DFT results

- orthorhombic Mg2(PO4)Cl (No. 33): DFT-r2SCAN nearest neighbours (P–O) 1.53 Å, nearest neighbours (Mg–O) 2.00 Å, nearest neighbours (Mg–Cl) 2.43 Å
- trigonal Cs2NaAlBr6 (No. 164): r²SCAN+rVV10 nearest neighbours (Al–Br) 2.53 Å, nearest neighbours (Na–Br) 2.83 Å, nearest neighbours (Cs–Br) 3.75 Å
- orthorhombic C3H6O2 (No. 62): r²SCAN+rVV10 nearest neighbours (H–O) 0.98 Å, nearest neighbours (C–H) 1.09 Å, nearest neighbours (C–O) 1.22 Å
- Zr4CoPdP2 (Pm): DFT-r2SCAN nearest neighbours (Co–P) 2.36 Å, nearest neighbours (Pd–P) 2.48 Å, nearest neighbours (Zr–Co) 2.64 Å, nearest neighbours (Zr–P) 2.69 Å
- triclinic C8H8AgF3N4O3S (No. 2): r²SCAN+rVV10 nearest neighbours (C–H) 1.08 Å, nearest neighbours (C–N) 1.32 Å, nearest neighbours (C–F) 1.33 Å, nearest neighbours (O–S) 1.45 Å, nearest neighbours (Ag–N) 2.18 Å
- C6H6N2O2S (P21/c): r²SCAN+rVV10 nearest neighbours (H–O) 1.03 Å, nearest neighbours (C–H) 1.08 Å, nearest neighbours (C–O) 1.22 Å, nearest neighbours (C–N) 1.33 Å, nearest neighbours (C–S) 1.75 Å
- trigonal TiNbP2 (No. 164): DFT-r2SCAN nearest neighbours (Ti–P) 2.51 Å, nearest neighbours (Nb–P) 2.55 Å
- monoclinic Ti5Co2 (No. 15): DFT-r2SCAN nearest neighbours (Ti–Co) 2.30 Å
- PtTe4Cl (C2/m): r²SCAN+rVV10 nearest neighbours (Pt–Te) 2.66 Å, nearest neighbours (Te–Cl) 2.92 Å
- orthorhombic Ir11Zn6B6 (No. 47): DFT-r2SCAN nearest neighbours (Ir–B) 2.12 Å, nearest neighbours (Zn–Zn) 2.50 Å, nearest neighbours (Ir–Zn) 2.63 Å, nearest neighbours (Zn–B) 2.63 Å
- NaN3 (C2/m): DFT-r2SCAN nearest neighbours (N–N) 1.17 Å, nearest neighbours (Na–N) 2.45 Å
- Ca2NiZn3Ge4 (P-4m2): DFT-r2SCAN nearest neighbours (Zn–Ge) 2.44 Å, nearest neighbours (Ni–Ge) 2.47 Å, nearest neighbours (Ca–Ge) 3.17 Å
- monoclinic SrCeCuSe4 (No. 11): r²SCAN+rVV10 nearest neighbours (Cu–Se) 2.36 Å, nearest neighbours (Ce–Se) 2.88 Å, nearest neighbours (Sr–Se) 3.06 Å
- monoclinic Ba3SrMg (No. 12): DFT-r2SCAN nearest neighbours (Ba–Mg) 3.71 Å, nearest neighbours (Ba–Sr) 4.32 Å
- Er5Pt4 (Pnma): DFT-r2SCAN nearest neighbours (Pt–Pt) 2.77 Å, nearest neighbours (Er–Pt) 2.78 Å
- monoclinic FeVSe4 (No. 11): r²SCAN+rVV10 nearest neighbours (Fe–Se) 2.39 Å, nearest neighbours (V–Se) 2.47 Å
- monoclinic K4As2Se5 (No. 14): r²SCAN+rVV10 nearest neighbours (As–Se) 2.33 Å, nearest neighbours (K–Se) 3.21 Å
- hexagonal Ca2TaIr3 (No. 194): DFT-r2SCAN nearest neighbours (Ta–Ir) 2.63 Å, nearest neighbours (Ca–Ca) 2.90 Å
- monoclinic RbPuO(AsO4) (No. 15): DFT-r2SCAN nearest neighbours (As–O) 1.69 Å, nearest neighbours (Pu–O) 2.08 Å, nearest neighbours (Rb–O) 2.74 Å
- triclinic C16H18N4O4 (No. 2): r²SCAN+rVV10 nearest neighbours (H–O) 1.03 Å, nearest neighbours (C–H) 1.08 Å, nearest neighbours (C–O) 1.22 Å, nearest neighbours (N–N) 1.26 Å, nearest neighbours (C–N) 1.33 Å, nearest neighbours (C–C) 1.38 Å
- cubic Eu4Os6O19 (No. 197): DFT-r2SCAN nearest neighbours (Os–O) 1.93 Å, nearest neighbours (Eu–O) 2.38 Å
- CaMgZn (P4/nmm): DFT-r2SCAN nearest neighbours (Mg–Zn) 2.85 Å, nearest neighbours (Ca–Zn) 3.22 Å
- monoclinic Na3Ce2CrS6 (No. 12): DFT-r2SCAN nearest neighbours (Cr–S) 2.51 Å, nearest neighbours (Ce–S) 2.83 Å, nearest neighbours (Na–S) 2.84 Å
- trigonal CaSn2Se3 (No. 164): r²SCAN+rVV10 nearest neighbours (Ca–Se) 2.96 Å, nearest neighbours (Sn–Se) 3.00 Å